First-principles data

According to DD-PBE0 on HSE06 geometries, a pair made of a magnesium dopant on a gallium site and a lithium dopant on a gallium site in wurtzite GaN (charge -1, spin 1, about Cs symmetry, nucleus: N with 3 Ga at 1.96 Å and 1 Li at 2.27 Å, 3.55 Å from the atom with the most spin) has a ¹⁴N Fermi contact hyperfine constant of 11.7 MHz, a nitrogen-14 anisotropic hyperfine parameter (A∥ − a)/2 of 17.0 MHz, a ¹⁴N nuclear quadrupole coupling constant of 3.99 MHz and a net unpaired spin inside the atomic Voronoi polyhedron of 0.729 electrons.

According to HSE, C on N's site next to interstitial H in h-BN (space group P63/mmc) (at the measured lattice, charge -1, spin 1/2, about C3v symmetry, nucleus: N with 3 B at 1.43 to 1.45 Å, 3.02 Å from the atom with the most spin, mean of 6 alike) (remark: this charge is never the stable one) has a ¹⁴N Fermi contact hyperfine constant of -1.15 MHz, a nitrogen-14 anisotropic hyperfine parameter (A∥ − a)/2 of 0.10 MHz, a ¹⁴N nuclear quadrupole coupling constant of -0.31 MHz, an electric field gradient asymmetry parameter of 0.44, a net unpaired spin inside the atomic Voronoi polyhedron of 0.000 electrons and a local p-channel spin population (PAW-sphere projection) of -0.003 electrons.

According to PBEsol on HSE06 geometries, a pair made of an aluminum monovacancy and a scandium dopant on an aluminum site in w-AlN (charge -1, spin 1, about Cs symmetry, nucleus: N with 4 Al at 1.89 to 1.90 Å, 2.91 Å from the atom with the most spin, mean of 2 alike) has a ¹⁴N Fermi contact hyperfine constant of 1.31 MHz, a nitrogen-14 anisotropic hyperfine parameter (A∥ − a)/2 of 1.05 MHz, a ¹⁴N nuclear quadrupole coupling constant of -0.06 MHz and a net unpaired spin inside the atomic Voronoi polyhedron of 0.038 electrons.

According to HSE, an interstitial rhodium atom in β-Si₃N₄ (charge +1, spin 1, about S6 symmetry, nucleus: N with 3 Si at 1.76 Å and 1 Rh at 2.46 Å, 2.46 Å from the atom with the most spin, mean of 6 alike) has a ¹⁴N Fermi contact hyperfine constant of 7.03 MHz, a nitrogen-14 anisotropic hyperfine parameter (A∥ − a)/2 of 1.83 MHz, a ¹⁴N nuclear quadrupole coupling constant of -1.40 MHz, an electric field gradient asymmetry parameter of 0.14, a net unpaired spin inside the atomic Voronoi polyhedron of 0.059 electrons and an atomic s spin population ρs (PAW sphere) of 0.005 electrons.

At the r2SCAN on HSE06 geometries level, a pair made of a fluorine dopant on an oxygen site and an aluminum dopant on a silicon site in orthorhombic Si₂N₂O (space group Cmc2₁) (charge -1, spin 1/2, about C1 symmetry, nucleus: N with 3 Si at 1.71 to 1.78 Å, 1.78 Å from the atom with the most spin) (remark: this charge is never the stable one; in a test radical the isotropic part was over 25% off the all-electron value) shows a ¹⁴N Fermi contact hyperfine constant of 54.7 MHz and a nitrogen-14 anisotropic hyperfine parameter (A∥ − a)/2 of 4.74 MHz.